formula  symmetry  method  average distance from the Lu site to its 8 nearest neighbors [Å]
AgLuTeSe  P2/m  r2SCAN meta-GGA  3.063